DFT results

r²SCAN run on YMg2Rh4Sn (space group R-3m) finished: resistivity–mean free path product along the worst axis = 24.9 ×10⁻¹⁶ Ω m²